DFT results

At the r2SCAN+rVV10 level, charge-compensated Y-doped tetragonal Hf0.75Zr0.25O2 (P42/nmc) with Y on 12.5% of cation sites and vacancies on 3.12% of O sites (0 GPa, Hf21Zr7Y4O62 quasirandom supercell, single configuration) shows a calculated density of 8.915 g/cm3 and an effective polar-mode frequency of 225 1/cm.
According to rev-vdW-DF2, solid Cr(C13H14)(CO)3 (C13H14 has SMILES C=CCC1=C(C)Cc2ccccc21) (molecular crystal, space group P21/c, 4 formula units per primitive cell) has a calculated density of 1.490 g/cm3 and a lattice constant along the unique axis of 13.140 Å.
At the r2SCAN+rVV10 level, wurtzite-structure GaN with 4.17% of its cation sites occupied by Cr (0 GPa, Ga46Cr2N48 quasirandom supercell, single configuration) shows a calculated density of 6.080 g/cm3.
At the r2SCAN+rVV10 level, Pca2_1 HfO2:(Y,Ge) with 12.5% Y and 6.25% Ge on the cation sublattice and 3.12% charge-compensating V_O on the O sublattice (0 GPa, Hf26Y4Ge2O62 quasirandom supercell, single configuration) shows a calculated density of 9.439 g/cm3 and an effective polar-mode frequency of 285 1/cm.
At the PBEsol level, random substitution of tungsten by zirconium in cubic W [Im-3m, #229] (6.0 defects per 100 lattice sites) shows a theoretical density of 18.8 g/cm3 and a relative volume difference from the pristine crystal with the same number of sites (uncertain by 0.5 percentage points or more) of 1.6 %.
According to r2SCAN+rVV10, Ca-Mo co-doped m-ZrO2 (P21/c), 6.25 cat% Ca and 6.25 cat% Mo (0 GPa, Zr28Ca2Mo2O64 quasirandom supercell, single configuration) has a calculated density of 5.707 g/cm3 and an effective polar-mode frequency of 333 1/cm.
According to PBEsol, random substitution of aluminum by silicon in cubic intermetallic NiAl [Pm-3m, #221] (Al-site fraction 12%, overall site fraction 6.1/100) has a theoretical density of 6.15 g/cm3 and a relative volume difference from the pristine crystal with the same number of sites (uncertain by 0.5 percentage points or more) of -0.8 %.
According to r2SCAN+rVV10, the tetragonal polymorph of Hf0.5Zr0.5O2 (P42/nmc) with 3.12% of its cation sites taken by Sr and 6.25% by Ta (0 GPa, Zr15Hf14Ta2SrO64 quasirandom supercell, single configuration) (remark: the tetragonal cell is distorted, and is tetragonal only on average) has a calculated density of 8.246 g/cm3 and an effective polar-mode frequency of 258 1/cm.
At the rev-vdW-DF2 level, solid Re(C7H11)(CO)3 (C7H11 has SMILES C=C(C)[CH-]C(=C)C) (molecular solid, space group: P21/m, formula units per primitive cell: 2, packing: hypothetical, from the Mn analog) shows a calculated density of 2.362 g/cm3, a lattice constant along the unique axis of 13.396 Å and a lowest optical phonon frequency ω_opt(Γ) of 18 1/cm.
At the r2SCAN+rVV10 level, charge-compensated Al-doped tetragonal ZrO2 (P42/nmc) with Al on 12.5% of cation sites and vacancies on 3.12% of O sites (Zr28Al4O62 SQS supercell, one configuration, matched to the polar phase's (001) plane at 0% biaxial strain, own lowest-energy orientation) (remark: the tetragonal cell is distorted, and is tetragonal only on average) shows a calculated density of 5.669 g/cm3 and an effective polar-mode frequency of 278 1/cm.
According to r2SCAN+rVV10, the tetragonal polymorph of Hf0.5Zr0.5O2 (P42/nmc) with 6.25% of its cation sites taken by La and 6.25% by Ta (Hf14Zr14La2Ta2O64 SQS supercell, one configuration, matched to the polar phase's (001) plane at +2% biaxial strain, own lowest-energy orientation) (remark: the tetragonal cell is distorted, and is tetragonal only on average) has a calculated density of 7.940 g/cm3 and an effective polar-mode frequency of 323 1/cm.
At the PBEsol level, randomly placed Sn atoms on Rh sites in Rh [Fm-3m] (12.0 per 100 lattice sites) shows a theoretical density of 12.3 g/cm3 and a relative volume difference from the pristine crystal with the same number of sites (uncertain by 0.5 percentage points or more) of 5.3 %.
According to PBEsol, random substitution of copper by sulfur in cubic Cu [Fm-3m, #225] (2.9 defects per 100 lattice sites) has a theoretical density of 9.13 g/cm3 and a relative volume difference from the pristine crystal with the same number of sites (uncertain by 0.5 percentage points or more) of 1.1 %.
At the PBEsol level, randomly placed Mg atoms on Si sites in NiSi [Pnma] (12.0 per 100 lattice sites, or 24% of the Si sites) (remark: a cell changed shape, which a film might not allow) shows a theoretical density of 5.75 g/cm3 and a relative volume difference from the pristine crystal with the same number of sites (uncertain by 0.5 percentage points or more) of 4.7 %.
At the PBEsol level, random substitution of aluminum by tungsten in cubic Al [Fm-3m, #225] (2.9 defects per 100 lattice sites) shows a theoretical density of 3.26 g/cm3 and a relative volume difference from the pristine crystal with the same number of sites (uncertain by 0.5 percentage points or more) of -1.0 %.
According to r2SCAN+rVV10, C-doped m-Hf0.5Zr0.5O2 (P21/c), 1.56% of anion sites substituted, with 1.56% compensating O vacancies (0 GPa, Hf16Zr16CO62 quasirandom supercell, single configuration) has a calculated density of 7.924 g/cm3 and an effective polar-mode frequency of 350 1/cm.
According to rev-vdW-DF2, solid-state Be4(NO3)6O (molecular solid, space group P3, 3 formula units in the primitive cell) has a calculated density of 2.033 g/cm3, a lattice constant a of 13.615 Å, a lattice constant c of 6.474 Å and a lowest optical phonon frequency ω_opt(Γ) of 19 1/cm.
According to rev-vdW-DF2, solid Cr(thd)3 (molecular crystal, space group C2/c, 4 formula units per primitive cell, hypothetical packing copied from the Sc analogue, an ordered model of a disordered crystal) has a calculated density of 1.118 g/cm3 and a lattice constant along the unique axis of 17.214 Å.
At the PBEsol level, random substitution of molybdenum by sulfur in cubic Mo [Im-3m, #229] (3.0 defects per 100 lattice sites) shows a theoretical density of 10.3 g/cm3 and a relative volume difference from the pristine crystal with the same number of sites (uncertain by 0.5 percentage points or more) of -0.7 %.
According to r2SCAN+rVV10, the tetragonal polymorph of ZrO2 (P42/nmc) with 6.25% of its cation sites taken by Sr and 6.25% by W (0 GPa, Zr28Sr2W2O64 quasirandom supercell, single configuration) has a calculated density of 6.230 g/cm3 and an effective polar-mode frequency of 227 1/cm.
At the PBEsol level, randomly placed Ar atoms on Ir sites in Ir [Fm-3m] (5.8 per 100 lattice sites) shows a theoretical density of 21.1 g/cm3 and a relative volume difference from the pristine crystal with the same number of sites (uncertain by 0.5 percentage points or more) of 2.4 %.